Calculated properties

Y3Rh2Ga [#123]
functional: r2SCAN
partial DOS of Y 4d states at E_F per eV and Y atom: 0.38
partial DOS of Rh 4d states at E_F per eV and Rh atom: 0.46
partial DOS of Ga 4s states at E_F per eV and Ga atom: 0.038
partial DOS of Ga 4p states at E_F per eV and Ga atom: 0.34

YRh3 [#194]
functional: r2SCAN
partial DOS of Y 4d states at E_F per eV and Y atom: 0.29
partial DOS of Rh 4d states at E_F per eV and Rh atom: 0.88

CmAtO5 [#15]
functional: r2SCAN
Cm 6d PDOS at E_F (states/eV/Cm atom): 0.002
Cm 5f PDOS at E_F (states/eV/Cm atom): 0.14
partial DOS of At 6p states at E_F per eV and At atom: 0.001
partial DOS of O 2p states at E_F per eV and O atom: 0.031

Nb3ZnC [#63]
functional: r2SCAN
partial DOS of Nb 4d states at E_F per eV and Nb atom: 0.87
partial DOS of Zn 3d states at E_F per eV and Zn atom: 0.035
partial DOS of C 2p states at E_F per eV and C atom: 0.047

Fr3PoF8 [#121]
functional: r2SCAN
partial DOS of Po 6p states at E_F per eV and Po atom: 0.00
partial DOS of F 2p states at E_F per eV and F atom: 0.042

Pd2PtCu [#65]
functional: r2SCAN
partial DOS of Pd 4d states at E_F per eV and Pd atom: 1.08
partial DOS of Pt 5d states at E_F per eV and Pt atom: 1.20
partial DOS of Cu 3d states at E_F per eV and Cu atom: 0.19

HfPt7Si2 [#139]
functional: r2SCAN
partial DOS of Hf 5d states at E_F per eV and Hf atom: 0.18
partial DOS of Pt 5d states at E_F per eV and Pt atom: 0.15
partial DOS of Si 3p states at E_F per eV and Si atom: 0.19

CuAgAl2 [#63]
functional: r2SCAN
partial DOS of Cu 3d states at E_F per eV and Cu atom: 0.085
partial DOS of Ag 4d states at E_F per eV and Ag atom: 0.063
partial DOS of Al 3p states at E_F per eV and Al atom: 0.18

CaZn4Ga3 [#123]
functional: r2SCAN
partial DOS of Ca 3d states at E_F per eV and Ca atom: 0.32
partial DOS of Zn 3d states at E_F per eV and Zn atom: 0.013
partial DOS of Ga 4s states at E_F per eV and Ga atom: 0.036
partial DOS of Ga 4p states at E_F per eV and Ga atom: 0.47

ScIrSn2 [#63]
functional: r2SCAN
partial DOS of Sc 3d states at E_F per eV and Sc atom: 0.81
partial DOS of Ir 5d states at E_F per eV and Ir atom: 0.30
partial DOS of Sn 5s states at E_F per eV and Sn atom: 0.036
partial DOS of Sn 5p states at E_F per eV and Sn atom: 0.14

Sc3AuGa5 [#189]
functional: r2SCAN
partial DOS of Sc 3d states at E_F per eV and Sc atom: 0.64
partial DOS of Au 5d states at E_F per eV and Au atom: 0.090
partial DOS of Ga 4s states at E_F per eV and Ga atom: 0.026
partial DOS of Ga 4p states at E_F per eV and Ga atom: 0.14

Ba5LaPt4 [#12]
functional: r2SCAN
partial DOS of Ba 5d states at E_F per eV and Ba atom: 0.54
partial DOS of La 5d states at E_F per eV and La atom: 0.49
partial DOS of La 4f states at E_F per eV and La atom: 0.055
partial DOS of Pt 5d states at E_F per eV and Pt atom: 0.043

Nb3Mo5 [#44]
functional: r2SCAN
partial DOS of Nb 4d states at E_F per eV and Nb atom: 0.39
partial DOS of Mo 4d states at E_F per eV and Mo atom: 0.40

skutterudite BaPt4Ge12
functional: r2SCAN
partial DOS of Ba 5d states at E_F per eV and Ba atom: 0.33
partial DOS of Pt 5d states at E_F per eV and Pt atom: 0.17
partial DOS of Ge 4s states at E_F per eV and Ge atom: 0.037
partial DOS of Ge 4p states at E_F per eV and Ge atom: 0.57

HfMnAl5 [#123]
functional: r2SCAN
partial DOS of Hf 5d states at E_F per eV and Hf atom: 0.47
partial DOS of Mn 3d states at E_F per eV and Mn atom: 0.60
partial DOS of Al 3p states at E_F per eV and Al atom: 0.13

Au3ZnAl [#63]
functional: r2SCAN
partial DOS of Au 5d states at E_F per eV and Au atom: 0.065
partial DOS of Zn 3d states at E_F per eV and Zn atom: 0.006
partial DOS of Al 3p states at E_F per eV and Al atom: 0.30